Calculated properties

Compound  System  Method  Remark  Result
silicon (100)-(2×1) with each dimer atom bonded to one chlorine, after 3.4 per nm² of the chlorine is replaced by fluorine  one impact of a neutral 25 eV Ar atom, θ = 0°, impact point 0.1 Å from the uppermost Si atom, impact parameter 0.58 Å to an F at +1.5 Å and 0.10 Å to an Si at 0 Å relative to the top, Ts = 0 K, depth positive below the highest host atom, negative above  r2SCAN molecular dynamics  one trajectory, not a mean  gain in potential energy (at 43.3 fs) 5.59 eV; gain in potential energy (at 63.8 fs) 8.35 eV; gain in potential energy (at 144.5 fs) 17.95 eV; gain in potential energy (at 210.5 fs) 16.20 eV; gain in potential energy (at 240.5 fs) 13.32 eV; gain in potential energy (at 301 fs) 12.00 eV
bare monoclinic HfO2(-111)  one impact of a neutral 50 eV Ne atom, incident along the normal, on a line that passes 0.80 Å from O 1.2 Å below the top and 1.59 Å from Hf 1.2 Å below the top, slab at 0 K, depths below the host's highest atom, negative above it  r2SCAN molecular dynamics  one trajectory, not a mean  gain in potential energy (at 16.7 fs) 15.54 eV; gain in potential energy (at 22.2 fs) 13.38 eV; gain in potential energy (at 93.9 fs) 26.33 eV; gain in potential energy (at 212.1 fs) 24.29 eV; gain in potential energy (at 327.9 fs) 22.16 eV; gain in potential energy (at 513.9 fs) 14.96 eV